Calculated properties

Formula & Space group & Theory & Result \\
\hline
ZnMnGa₄S₈ & P-4, no. 81 & DFT-r2SCAN & quadrupole coupling size (Mn) 9.90 MHz; highest NQR line (Mn) 2.97 MHz \\
Ca2Pt4GaSn3 & P-4m2 & DFT-r2SCAN & quadrupole coupling size (Ga) 9.93 MHz; highest NQR line (Ga) 4.96 MHz \\
tachyhydrite (CaMg₂Cl₆·12H₂O) & - & r²SCAN+rVV10 & quadrupole coupling size (Mg) 0.492 MHz; highest NQR line (Mg) 0.148 MHz; field gradient Vzz (Cl) -1.51 ×10²¹ V/m²; field gradient's asymmetry (Cl) 0.30; quadrupole coupling size (Cl) 2.97 MHz; highest NQR line (Cl) 1.51 MHz \\
SrPd₂GaGe & P4/nmm, no. 129 & DFT-r2SCAN & quadrupole coupling size (Ga) 11.8 MHz; highest NQR line (Ga) 5.88 MHz \\